tetragonal magnesium zinc nitride Mg2ZnN2 (1 1 0) surface (#139), 8.8 Å thin film
functional: DFT-PBEsol
ionisation energy: 4.39 eV

monoclinic KSnFBr2 (#11), 2D sheet, number of layers: 2
functional: DFT (LDA)
ionisation energy: 6.11 eV

rhombohedral ordered Ga0.75Al0.25P0.75Sb0.25 (11-20) surface (#160), 6.0 Å thin film
functional: r2SCAN+D4
ionisation energy: 5.33 eV

InGa5Te3Se3 (Cm), sheet, 1 layer
functional: MS-PBEl
remark: doubtful
ionisation energy: 5.20 eV

orthorhombic strontium magnesium silicide SrMgSi (1 0 0) surface (#62), 15.5 Å thin film
functional: DFT-HSE06
ionisation energy: 4.42 eV

orthorhombic ordered Sc0.75In0.25N (1 0 0) surface (#59), 8.0 Å thin film
functional: DFT-HSE06
ionisation energy: 3.95 eV

KTlCl4 (I41/a), (001) surface, 15.1 Å film
functional: PBEsol+D3(BJ)
ionisation energy: 7.50 eV

WTiO4 (P21212), (100) surface, 9.3 Å film
functional: DFT-HSE06
remark: doubtful: this k-mesh is coarse for a metal
ionisation energy: 6.07 eV